Calculated properties

According to DFT (r2SCAN), Fe₅Zn (#123) has an enthalpy of formation of 0.0 eV atom⁻¹.
According to DFT (r2SCAN), Zn2GaAsS2 (Imm2) has an enthalpy of formation of -0.8 eV atom⁻¹.
At the DFT (r2SCAN) level, BaW₆O₁₂ (#87) shows an enthalpy of formation of -2.2 eV atom⁻¹.
At the DFT (r2SCAN) level, Ho8Ir7Si (Pm-3m) shows an enthalpy of formation of -0.9 eV atom⁻¹.
According to DFT (r2SCAN), AlTi₂O₅F (#87) has an enthalpy of formation of -3.4 eV atom⁻¹.
At the DFT (r2SCAN) level, LiGdMg14Se16 (I4/mmm) shows an enthalpy of formation of -1.4 eV atom⁻¹.
According to DFT (r2SCAN), Ba₂PbUO₆ (#14) has an enthalpy of formation of -2.9 eV atom⁻¹.
According to r²SCAN+D4, Al₂SiS₂ (#166) has an enthalpy of formation of -0.8 eV atom⁻¹.